{"compound": "adsorbate-free Cu(111)", "system": "surface Cu atom (bonded to 9 Cu, and to 2 F of the adsorbate; 0.1 Å above the adsorbate-free surface's top heavy atom) beside reacted BrF3 (split into Br (on Cu) and 3 × F (on Cu)), θ = 1.14 nm⁻²", "method": "r2SCAN+rVV10", "remark": "other products may be lower", "shortest bond length Cu-Cu [Å]": 2.48, "longest bond length Cu-Cu [Å]": 2.61, "shortest bond length Cu-F (to the adsorbate) [Å]": 2.11, "longest bond length Cu-F (to the adsorbate) [Å]": 2.16}
{"compound": "bare W(110) vs. amorphous Si3N4 (4.3 nm⁻² NH2, 4.3 nm⁻² NH)", "system": "initial uptake of Si2Cl6 after the inhibitor (dimethylamino)trimethylsilane (100 Pa; a full layer wherever it stays), precursor pressure of 10 Pa", "method": "transition-state theory on rev-vdW-DF2//r2SCAN+rVV10 (no better than guessing on published processes)", "remark": "this method missed its lab check on sticking probabilities; first steps on ideal surfaces, not a film's selectivity; one patch of a glass that a learned potential made; the slab has a lower form; this approach missed its lab check on selectivity; uptake on W(110) is rough", "log10 of the uptake rate on W(110) over that on Si3N4 (250 °C)": -9.4, "log10 of the uptake rate on W(110) over that on Si3N4 (400 °C)": -6.9, "log10 of the uptake rate on W(110) over that on Si3N4 (550 °C)": -5.3}
{"compound": "clean (2 × 1) Si(001) surface", "system": "band of the antisymmetric Si-Cl stretch of Cl bonded to Si (one mode per cell) at the reacting site after the step SiCl2(g) → SiCl2* (at the two atoms of one dimer (bare Si and bare Si)), cell covering 2.4 square nanometres", "method": "PBEsol", "remark": "the product may have lower forms", "mean length of the stretching bonds [Å]": 2.056}
{"compound": "Si-substituted rutile TiO2 (1 Si_Ti per 8-f.u. cell)", "system": "P-1 phase in a (101) film epitaxially constrained to the RuO2 lattice, referred to ideal rutile axes", "method": "PBEsol on r2SCAN+rVV10 geometries", "remark": "this method missed its lab check", "optical permittivity along a": 6.85, "optical permittivity along b": 6.68, "optical permittivity along c": 8.05}
{"compound": "polar orthorhombic Hf0.5Zr0.5O2 whose cation sites are 3.12% Al and 3.12% Sc, with 1.56% of the O sites vacant to compensate", "system": "stress-free, one Hf15Zr15AlScO63 SQS, monodomain, 1 = long axis, 3 = polarization direction with fluorite as the nonpolar reference", "method": "r2SCAN+rVV10", "remark": "not checked against measurements", "elastic constant C11 [GPa]": 351, "elastic constant C22 [GPa]": 391, "elastic constant C33 [GPa]": 392, "elastic constant C23 [GPa]": 129, "elastic constant C13 [GPa]": 105, "elastic constant C12 [GPa]": 137}
{"compound": "dissociative electron capture by gaseous GaI3 to give GaI2 + I⁻", "method": "r2SCAN-D4//ωB97X-D3(BJ)", "remark": "not checked against measurements", "thermochemical threshold energy at 0 K [eV]": -0.27}
{"compound": "hydroxylated anatase TiO2(001) [4.7 terminal OH nm⁻², 0.8 OH nm⁻² → Cl]", "system": "reaction OH(surface) + HCl(g) → Cl(surface) + H2O(g), simulation cell with a 1.28 nm² cross-section parallel to the surface", "method": "rev-vdW-DF2//r2SCAN+rVV10", "remark": "not checked against measurements; a rebuilt layer, which a real surface needn't reach", "mean reaction energy (from zero up to this coverage) [eV]": -0.08}
{"compound": "native copper oxide modeled as Cu2O(100) with 5.6 bridging OH nm⁻²", "system": "reaction OH* + EtOH → OEt* + H2O (EtOH = ethanol), cell footprint 1.43 nm²", "method": "HSE06-D3(BJ)//r2SCAN+rVV10", "remark": "not checked against measurements", "reaction energy (from the separated reactants to the adsorbed products) [eV]": -0.57, "reaction energy (from the separated reactants to the separated products) [eV]": -0.19, "desorption energy of the gaseous product [eV]": 0.38}
{"compound": "AlCpCl2 adsorbed on Al-terminated θ-CuAl2(001)", "method": "rev-vdW-DF2", "zero-point energy change on adsorption [eV]": -0.02, "net Bader charge on the adsorbate [e]": -1.34, "work function change on adsorption (one adsorbate per 1.46 nm²) [eV]": 0.09, "highest harmonic wavenumber of the adsorbate [cm-1]": 3148}
{"compound": "C54 titanium digermanide", "space_group": "Fddd", "system": "a < b < c", "method": "PBEsol", "remark": "not checked against measurements", "Fermi surface area summed over both spins [Å⁻²]": 22.0, "mean Fermi velocity [×10⁵ m/s]": 6.80, "density of states at the Fermi level [states/(eV atom)]": 0.355}
{"compound": "gas-phase dissociative electron attachment e⁻ + SiH(NEt2) → SiH⁻ + NEt2", "method": "CCSD(T)//ωB97X-D3(BJ)", "remark": "not checked against measurements", "thermochemical threshold energy at 0 K [eV]": 2.84}
{"compound": "the gas-phase ion-pair formation e⁻ + HfMeF → HfMe⁺ + F⁻ + e⁻", "method": "ωB97M-V//ωB97X-D3(BJ)", "remark": "not checked against measurements; the spin-orbit correction may lower a closed shell slightly too much; spin-contaminated", "thermochemical threshold energy at 0 K [eV]": 9.84}
{"compound": "titanium aluminide (TiAl)", "space_group": "P4/mmm", "system": "interstitial fluorine, p(HF) = p(H2) = 1 bar, assuming no compound formation", "method": "RPBE on rescaled r2SCAN geometries", "remark": "not checked against measurements; run without spin, though r2SCAN would give the crystal moments", "log10 of the solubility in F atoms per host atom (100 °C)": -21.0, "log10 of the solubility in F atoms per host atom (400 °C)": -13.8, "log10 of the solubility in F atoms per host atom (800 °C)": -10.3}
{"compound": "gaseous BH(OMe)2", "system": "name: dimethoxyborane", "method": "binary-encounter-Bethe (BEB) theory on Hartree-Fock orbitals with an ωB97M-V threshold", "remark": "not checked against measurements", "peak total electron-impact ionization cross section [Å²]": 10.2, "electron energy at the peak of the ionization cross section [eV]": 86}
{"compound": "Ti2CN", "space_group": "I41/amd", "system": "Si on Ti's site, an ordered alloy", "method": "RPBE on r2SCAN geometries", "remark": "not checked against measurements", "solution energy (against bulk Si and bulk Ti) [eV]": 3.76}
{"compound": "aluminum diboride (AlB2)", "space_group": "P6/mmm", "method": "RPBE//rev-vdW-DF2", "remark": "not checked against measurements", "harmonic free energy of formation at 200 °C [eV/atom]": -0.042, "harmonic free energy of formation at 300 °C [eV/atom]": -0.042, "harmonic free energy of formation at 400 °C [eV/atom]": -0.042}